We ran HSE06 on a nearest-neighbor N_C–V_C pair in cubic C in Fd-3m (total spin moment of 2 μB in the -1 charge state and 1 μB in the -2 charge state) (remark: such values missed their lab check) and found that its energy released on relaxing charge state -1 from the equilibrium geometry of charge state -2 to its own is 0.11 eV, its Huang–Rhys S of the final charge state -1 after a vertical transition at the geometry of charge state -2 is 1.4, its effective phonon energy ħΩ in charge state -1, along the -1/-2 configuration coordinate is 77 meV, its energy released on relaxing charge state -2 from the equilibrium geometry of charge state -1 to its own is 0.11 eV, its Huang–Rhys S of the final charge state -2 after a vertical transition at the geometry of charge state -1 is 1.4 and its effective phonon energy ħΩ in charge state -2, along the -1/-2 configuration coordinate is 79 meV.

When a nearest-neighbor C_Si–F_i pair in c-Si (N↑ − N↓ equivalent to 1 μB at q = 0 and 0 μB at q = -1, higher-lying local minimum at q = -1) is calculated with HSE06 (remark: one charge is never the lowest (negative U); one charge would lose its carrier to a band; such values missed their lab check), the energy released on relaxing charge state 0 from the equilibrium geometry of charge state -1 to its own is 0.24 eV, the Huang–Rhys S of the final charge state 0 after a vertical transition at the geometry of charge state -1 is 11, the effective phonon energy ħΩ in charge state 0, along the 0/-1 configuration coordinate is 23 meV, the effective phonon energy ħΩ in charge state -1, along the 0/-1 configuration coordinate is 25 meV and the photoluminescence linewidth at 0 K for recombination of a valence-band hole with the defect in charge state -1 is 0.18 eV.

When a nearest-neighbor B_Ga–Li_Ga pair in α-GaN (total spin moment of 0 μB in the 0 charge state and 1 μB in the -1 charge state) is calculated with HSE06 (remark: the same atoms are lower as another defect; a lower electronic state was found; from an extrapolated curve; such values missed their lab check), the energy released on relaxing charge state -1 from the equilibrium geometry of charge state 0 to its own is 3.54 eV.

We ran r2SCAN on La on Al's site next to a vacancy of O in α-Al2O3 in R-3c (net spin 0 μB at charge +2 and 1 μB at charge +1, in a metastable form at charge +1) (remark: such values missed their lab check) and found that its energy released on relaxing charge state +2 from the equilibrium geometry of charge state +1 to its own is 1.43 eV, its Huang–Rhys S of the final charge state +2 after a vertical transition at the geometry of charge state +1 is 25, its effective phonon energy ħΩ in charge state +2, along the +2/+1 configuration coordinate is 48 meV, its energy released on relaxing charge state +1 from the equilibrium geometry of charge state +2 to its own is 1.41 eV, its Huang–Rhys S of the final charge state +1 after a vertical transition at the geometry of charge state +2 is 24 and its effective phonon energy ħΩ in charge state +1, along the +2/+1 configuration coordinate is 49 meV.

When a nearest-neighbor As_Si–P_C pair in 4H-SiC (at the hexagonal C site and the quasi-cubic Si site, total magnetic moment 0 μB (charge +2) and 1 μB (charge +1), metastable state of charge +2) is calculated with DD-r2SCAN (remark: the same atoms are lower as another defect; one charge is never the lowest (negative U); the pair isn't bound at some charges; from an extrapolated curve; such values missed their lab check), the energy released on relaxing charge state +1 from the equilibrium geometry of charge state +2 to its own is 0.51 eV and the Huang–Rhys S of the final charge state +1 after a vertical transition at the geometry of charge state +2 is 14.